Calculated properties

monoclinic Hf1 O10 Se2 Ti1 Zr2 (No. 8) | rev-vdW-DF2 | enthalpy of mixing ΔH_mix from the Pm end members HfZrSeO5 and TiZrSeO5 -1.611 meV atom⁻¹